Simulation summary

Ba-Ga compound BaGa5 (P6/mmm), (11-20) facet, slab thickness = 9.1 Å by HSE06 (remark: doubtful: it includes the strain energy of another functional's geometry) → surface energy 0.56 J/m^2
zircon LuVO4, In incorporated on the vanadium sublattice, 1/6 substitution by r2SCAN → M_tot per cell 2 μ_B, largest local spin magnetic moment μ_spin 0.381 μ_B
lanthanum palladium gallium arsenide (La2Pd4GaAs3) (P-4m2), neutral Ga-on-La antisite defect, vs. pure elements, 30 atoms/cell by PET-MAD-S 1.6 (machine-learned potential) → E_f 4.53 eV
Pt-Pd compound Pt2Pd5 (C2/m), neutral Pd vacancy (next to 6 Pd and 6 Pt), 28-atom cell, Pd-rich growth conditions by PET-OMAD-S (machine-learned potential) → E_f 1.35 eV
niobium telluride (Nb3Te) (Pm-3n), Br incorporated on the Te sublattice, 1/16 substitution by r2SCAN → electronic DOS in a window of about ±0.4 eV centered on the Fermi energy 0.520 states/eV per atom
Sc4C2F3, ultrathin sheet by PBEsol → electronic DOS in a window of about ±0.4 eV centered on the Fermi energy 0.285 states/eV per atom
Fe-Ni-Cu compound Fe3Ni2Cu (C2) by r2SCAN → E_form 0.02 eV/atom
Sr-Ag compound SrAg5 (F-43m), neutral O interstitial defect, 24 atoms/cell by SCAN → electronic DOS in a window of about ±0.4 eV centered on the Fermi energy 0.328 states/eV per atom
NaCaClBr2 (Cmcm), I substituting for Br, 1 in 12 by SCAN0 → computed largest gap near E_F 6.172 eV, computed ε(lowest unoccupied) − ε(highest occupied) 6.172 eV
lanthanum hafnium oxide (La4Hf3O12) (R-3) by MACE-MPA-0 (machine-learned potential) → arithmetic mean of the Voigt and Reuss shear moduli 72.61 GPa, Hill-averaged Young's modulus 186.9 GPa, elastic tensor component C11 289.9 GPa, elastic tensor component C12 133.3 GPa, elastic tensor component C13 92.24 GPa, elastic tensor component C33 168.8 GPa
Pb2HfSnO6 (R3), neutral Pb vacancy (site 1 of 2), 30-atom cell, from the pure elements by TM → E_f 4.48 eV
CdZn2S2Se (Cm), neutral Cd vacancy (next to 3 S and 1 Se), 36-atom cell by r2SCAN → average nearest-neighbor outward relaxation at the defect site -0.193 angstrom, max. displacement of host atoms 0.200 angstrom
Pt-Zn-Ga compound Pt2ZnGa2 (P-3m1), Ag incorporated on the Pt sublattice, x_Ag = 16.7% by rVV10 → electronic DOS in a window of about ±0.4 eV centered on the Fermi energy 0.304 states/eV per atom
Ta-Cr-Co compound Ta2CrCo3 (R-3m), Mn incorporated on the Co sublattice, 1/12 substitution by HSE06 → electronic DOS in a window of about ±0.4 eV centered on the Fermi energy 0.575 states/eV per atom
CaCoGa4 (Pmma) by LDA → electronic DOS in a window of about ±0.4 eV centered on the Fermi energy 0.348 states/eV per atom
FrCrSe2 (R3m), (11-20) surface, 5.8 Å film by r2SCAN → computed E_g 0.00 eV
BaSrZn4AlSn3 (I2_12_12_1) by r2SCAN (remark: doubtful) → electronic DOS in a window of about ±0.4 eV centered on the Fermi energy 0.224 states/eV per atom
Mg-Y-Cu compound MgYCu2 (Fm-3m), Ti incorporated on the Y sublattice, 1/8 substitution by r2SCAN → a 6.563 angstrom, mean dopant–neighbour distance over the 8 closest atoms 2.577 angstrom, volumetric strain based on volume per atom -2.387 %
ordered Mg0.75Cd0.25B2 (P6/mmm) by r2SCAN → electronic DOS in a window of about ±0.4 eV centered on the Fermi energy 0.200 states/eV per atom, alloy formation enthalpy from the P6/mmm parent compounds MgB2 and CdB2 11.99 meV per atom
Nb3V3Pt2 (R32), (10-10) surface, 10.1 Å film by HSE06 → E_vac − E_F 4.04 eV
zirconium nickel silicide (Zr2Ni2Si3) (P2_1/m) by HSE06 → electronic DOS in a window of about ±0.4 eV centered on the Fermi energy 0.302 states/eV per atom
TiSn4S5Se5, neutral Se vacancy (site 4 of 5) in a sheet, 30 atoms/cell by r2SCAN+D3(BJ)-ATM → computed largest gap near E_F 0.516 eV, computed ε(lowest unoccupied) − ε(highest occupied) 0.516 eV
Rh-Cu-Al compound Rh5CuAl6 (Immm), (001) facet, slab thickness = 6.4 Å by vdW-DF3-opt1 → E_vac − E_F 4.96 eV
magnesium mercury sulfide (MgHg2S3) (Cmc2_1) by r2SCAN → a 12.37 angstrom, length of lattice vector b 7.148 angstrom, c 6.752 angstrom, calculated density 5.805 g/cc, avg. NN distance r_NN 2.485 angstrom, mean Mg–neighbor distance (4 nearest neighbors) 2.445 angstrom